Simulation summary

Compound; System; Theory; Remark; Defect-induced increase in the s-electron population of the atom's sphere
low-density a-InGaZnO4 model with ρ = 5.53 g·cm⁻³; "In atom (with a share of the trapped electrons; neighbours O at 2.14, 2.18, 2.18 and 2.59 Å; nearest metal Zn at 2.64 Å; 2.88 Å from the defect) at an O vacancy holding one H (charge -1; as H on metal; the missing O was bonded to 1 Ga and 2 Zn; nearest metals Ga at 1.8 Å, Zn at 2.1 Å, Zn at 2.6 Å, In at 2.9 Å and Ga at 3.1 Å)"; r²SCAN; "a learned potential made the glass; the structure isn't a minimum in HSE06; it may ionize in a larger cell; metals trap two of the electrons, and in HSE06 such forms are almost never as stable as charge +1; includes a lasting rearrangement of the glass"; 0.17